First-principles data

ScGe (space group Cmcm) (+0.8% (001) biaxial strain) was studied in r²SCAN, where its lowest ω_opt(Γ) (< 0 if imaginary) equals 112.8 cm^-1.
Within PBEsol, NbMnRuIr (space group F4̄3m) (+0.5% (111) biaxial strain) is found to have a lowest ω_opt(Γ) (< 0 if imaginary) of 172.7 cm^-1.
Within optB86b-vdW, Sb₂S₂Se (space group R3̄m) is found to have a lowest ω_opt(Γ) (< 0 if imaginary) of 56.51 cm^-1.
Within r²SCAN, MgPb5SSe5 (space group P2/m) is found to have a lowest ω_opt(Γ) (< 0 if imaginary) of 18.90 cm^-1.
Within vdW-DF-cx, BaAu₂Si₂ (space group I4/mmm) is found to have a lowest ω_opt(Γ) (< 0 if imaginary) of 48.52 cm^-1.
CdHg2ZnS4 (space group Cm) (-0.5% uniaxial strain along [100]) was studied in Stillinger-Weber (force field), where its lowest ω_opt(Γ) (< 0 if imaginary) equals 62.44 cm^-1.
Al₂B₅N₆P (space group R3m) was studied in PBEsol, where its lowest ω_opt(Γ) (< 0 if imaginary) equals 106.2 cm^-1.
Pd₂Sn₃ (space group P3̄m1) was studied in r²SCAN, where its lowest ω_opt(Γ) (< 0 if imaginary) equals 43.85 cm^-1.